{"compound": "Al2La2Se", "system": "(11-20) thin film, with a thickness of about 9 Å, orientation given in the ordered crystal's own axes", "method": "DFT-PBEsol", "N(E) within ~0.2 eV of EF [states/eV per atom]": 0.674}